Simulation summary

A substitutional Re impurity at the In site in c-In2O3 (indium site having 6 oxygen neighbours, mean distance 2.19 Å, excess of spin-up over spin-down worth 1 μB at charge +3 and 2 μB at charge +2) was studied in DD-r²SCAN (remark: such barriers missed their lab check, and real ones can be far lower), where its Eb (Marcus), electron capture, q = +3 equals 0.08 eV.